Calculated properties

According to rev-vdW-DF2, the elementary step HCHO* + * → HCO* + H* on Ru(10-15) (remark: this method missed its lab check) has an activation barrier from the adsorbed reactant of 0.22 eV and an energy of the transition state relative to the gas-phase reactant of -1.59 eV.
At the r2SCAN+rVV10//rev-vdW-DF2 level, RhCl(PF3)2(a) → RhCl(PF3)(a) + PF3(a) on Rh(111) precovered with 3.8 × 10¹⁴ NH/cm² (1.57 nm² cell) (remark: the same calculation in rev-vdW-DF2 missed its lab check on clean surfaces' barriers; it may split as it lands; the slab's lower magnetic state isn't used) shows an activation barrier from the adsorbed reactant of 0.18 eV.
According to r2SCAN+rVV10//rev-vdW-DF2, dissociation of adsorbed C2H4 into CH2CH* and H* on Al-terminated RuAl(100) (remark: the same calculation in rev-vdW-DF2 missed its lab check) has an activation barrier from the adsorbed reactant of 1.04 eV and an energy of the transition state relative to the gas-phase reactant of 0.23 eV.
At the optB88-vdW//rev-vdW-DF2 level, Ti(NH)F3(ad) → Ti(HF)NF2(ad) on TiN(100) (N/Ti-terminated) (remark: the same calculation in rev-vdW-DF2 missed its lab check) shows an activation barrier from the adsorbed reactant of 2.50 eV.
At the optB88-vdW//rev-vdW-DF2 level, Al(CH3)Cl* → AlCl* + CH3* on Al-terminated θ-CuAl2(001) (remark: the same calculation in rev-vdW-DF2 missed its lab check) shows an activation barrier from the adsorbed reactant of 0.63 eV.
According to r2SCAN+rVV10//rev-vdW-DF2, the reaction CHCHCHC* → CHCHC* + CH* on Ru/Si-terminated CsCl-type RuSi(110) (remark: the same calculation in rev-vdW-DF2 missed its lab check) has an activation barrier from the adsorbed reactant of 1.60 eV.
At the optB88-vdW//rev-vdW-DF2 level, the splitting of surface-bound MoNF3 into surface-bound MoNF2 and one fluorine adatom on the (001) face of beta-Mo2N terminated by molybdenum and nitrogen (remark: the same calculation in rev-vdW-DF2 missed its lab check) shows an activation barrier from the adsorbed reactant of 0.78 eV.
At the r2SCAN+rVV10//rev-vdW-DF2 level, the reaction CCHCHCHCCHC* → CHCCHCHCHC* + C* on Ir(111) (remark: the same calculation in rev-vdW-DF2 missed its lab check) shows an activation barrier from the adsorbed reactant of 2.00 eV.
At the RPBE//rev-vdW-DF2 level, MoO2Br2(ads) → MoO2Br(ads) + Br(ads) on Mo(110) at a Zn precoverage of 14.3 nm⁻² (1.12 nm² cell) (remark: the barrier may be far too high, as the path may not begin at the reactant's lowest pose; DFT didn't follow the whole path) shows an activation barrier from the adsorbed reactant of 0.26 eV and an energy of the transition state relative to the gas-phase reactant of 0.34 eV.
At the RPBE//rev-vdW-DF2 level, the reaction Ti(N(CH3)2)Cl* → TiCl* + N(CH3)2* on Al-terminated γ-TiAl(110) (remark: may include the slab's own magnetism) shows an activation barrier from the adsorbed reactant of 1.17 eV.
At the RPBE//rev-vdW-DF2 level, the dissociation of adsorbed CH3CH(CH3)NC(CH2)NCH(CH3)CH3 into adsorbed CH3CH(CH3)NCCH2 and CH3CH(CH3)N on the Si-terminated NiSi2(111) surface shows an activation barrier from the adsorbed reactant of 0.77 eV.
According to optB88-vdW//rev-vdW-DF2, the dissociation step TiI(a) → Ti(a) + I(a) on the C49-TiSi2(021) slab terminated by Si (bulk cell a < c < b) (remark: the same calculation in rev-vdW-DF2 missed its lab check; the surface itself rearranges) has an activation barrier from the adsorbed reactant of 0.79 eV.
At the optB88-vdW//rev-vdW-DF2 level, the elementary step SiHF* → SiF* + H* at the Co/Si-terminated (100) surface of CoSi (remark: the same calculation in rev-vdW-DF2 missed its lab check) shows an activation barrier from the adsorbed reactant of 0.21 eV.
At the RPBE//rev-vdW-DF2 level, Hf(NH2)Br(ad) → Hf(HBr)(NH)(ad) on HfN(100) (Hf/N-terminated) (remark: the program warned about an electronic state; probably too high; only an estimate, as no saddle converged) shows an activation barrier from the adsorbed reactant of 2.76 eV.
At the r2SCAN+rVV10//rev-vdW-DF2 level, the reaction SiH2I2* → SiH2I* + I* on Si-terminated tetragonal MoSi2(112) (remark: the same calculation in rev-vdW-DF2 missed its lab check) shows an activation barrier from the adsorbed reactant of 0.22 eV and an energy of the transition state relative to the gas-phase reactant of -0.43 eV.
According to optB88-vdW//rev-vdW-DF2, the reaction Co(CH2CHCH2)(CO)* → Co(CO)* + CH2CHCH2* on Co/Si-terminated CoSi2(110) (remark: the same calculation in rev-vdW-DF2 missed its lab check; a much lower path may exist) has an activation barrier from the adsorbed reactant of 1.37 eV.
According to rev-vdW-DF2, the reaction CH3C(CH2)(CH3)N* → CH3C(CH2)CH3* + N* on Si-terminated TaSi2(10-12) (remark: this method missed its lab check; the surface itself rearranges; the barrier may be far too high, as the path may not begin at the reactant's lowest pose) has an activation barrier from the adsorbed reactant of 0.80 eV.
At the rev-vdW-DF2 level, the reaction CH3C(C)CH* → CH3CCH* + C* on Al/Sc-terminated Al3Sc(111) (remark: this method missed its lab check) shows an activation barrier from the adsorbed reactant of 1.40 eV.
At the RPBE//rev-vdW-DF2 level, the elementary step CH2C(C)C* + * → CHC(C)C* + H* on Ni(111) shows an activation barrier from the adsorbed reactant of 1.36 eV.
According to rev-vdW-DF2, the reaction NiCp2* → Ni(cyclo[CCHCHCHCH])(Cp)* + H* on Ni/Si-terminated NiSi(111) precovered with 2.6 Si per nm² (1.54 nm² cell) (remark: this method missed its lab check on clean surfaces' barriers) has an activation barrier from the adsorbed reactant of 1.19 eV, an energy of the transition state relative to the gas-phase reactant of -0.44 eV and an energy of the transition state less that on the clean surface, both relative to the gas of 0.49 eV.
At the RPBE//rev-vdW-DF2 level, CH3CH2CH2(ads) → CH3CHCH2(ads) + H(ads) on ε-TaN(10-11) (N termination) shows an activation barrier from the adsorbed reactant of 0.28 eV.
According to rev-vdW-DF2, *SiH2N(C(CH3)(NCH3))(CH3) → *Me-amd + *SiH2 over Cu(111) (Me-amd: N,N'-dimethylacetamidinate) (remark: this method missed its lab check) has an activation barrier from the adsorbed reactant of 0.75 eV.
According to rev-vdW-DF2, the TiSi(210) surface reaction SiBrCl* → SiCl* + Br* (Si-terminated slab, cell edges b < c < a) (remark: this method missed its lab check) has an activation barrier from the adsorbed reactant of 0.12 eV.
At the optB88-vdW//rev-vdW-DF2 level, the elementary step AlBr2* + * → AlBr* + Br* on W(110) (remark: the same calculation in rev-vdW-DF2 missed its lab check; a bond is so stretched that an adsorbate may be little more than its pieces; the barrier may be far too high, as the path may not begin at the reactant's lowest pose; the path may not begin at the reactant's pose; the saddle is mainly another motion than the bond's breaking) shows an activation barrier from the adsorbed reactant of 0.36 eV.